Crystal	Space group	Case	Functional	Oxygen vacancy formation energy (oxygen-poor limit, EF at midgap) [eV]
BiScO₄	P4̄2₁m	V_O	the study of a defect (r2SCAN, against HSE06's band edges)	0.95
Sc₃RhO₆	R3̄	V_O	the study of a defect (r2SCAN, against HSE06's band edges)	2.95
thoreaulite (SnTa₂O₆)	-	V_O	the study of a defect (r2SCAN, against HSE06's band edges)	1.89